Calculated properties

r2SCAN gives a (10-10) slab of magnesium rhenium hydride (Mg3ReH7) (space group P63/mmc) (outermost layer Mg2H3, subsurface 4 H) an occupied surface-state level above the bulk VBM of 0.11 eV, an E_CBM − E_SS (lowest unoccupied surface state) of 0.11 eV and a mean in-plane tensile surface stress of 0.7 N/m.
r2SCAN+rVV10 on a learned potential's paths gives diffusion of interstitial thallium in thallium mercury chloride (TlHg5Cl11) (space group C2/m) (ion charge: 1, path: the easiest) a migration barrier E_m of 0.75 eV.
r2SCAN+rVV10 with HSE06 band edges gives a C_Bi center in barium magnesium bismuth antimonide (Ba2MgBiSb) (space group Cmc21) (in the growth limit that most favours this defect) a formation energy in the +1 charge state with the Fermi level at the valence band maximum of 2.86 eV, a formation energy in the 0 charge state with the Fermi level at the valence band maximum of 2.83 eV and a formation energy in the -1 charge state with the Fermi level at the valence band maximum of 3.47 eV.
r2SCAN gives a (001) slab of barium cobalt sulfide (BaCoS2) (space group P-1) (outermost layer BaCoS2, subsurface BaCoS2, pattern: 2 of 2 that end so) a mean in-plane tensile surface stress of 1.3 N/m.
r2SCAN predicts that a neutral V_Mn center in full-Heusler Co2MnGa (Mn-rich) (remark: ends as Co on Mn's site beside a vacancy of Co) has an unrelaxed defect formation energy of 2.62 eV and a total magnetic moment change ΔM of 3.5 μB.
r2SCAN gives a neutral V_O center in niobium oxyphosphate (space group Pna21) (4a position, fractional coordinates 0.12, 0.34, 0.71, oxygen-rich environment) an unrelaxed defect formation energy of 5.45 eV and a total magnetic moment change ΔM of 0.0 μB.
r2SCAN predicts that a neutral V_Ru center in intermetallic YSc2Ru (space group P4/mmm) (Ru-rich) has an unrelaxed defect formation energy of 2.21 eV and a total magnetic moment change ΔM of 0.0 μB.
r2SCAN+rVV10 with HSE06 band edges gives a V_Tl center in Tl3SbS3 (space group R3m) (in the growth limit that most favours this defect) (remark: further charges may be stable) a formation energy in the -1 charge state with the Fermi level at the valence band maximum of 1.42 eV.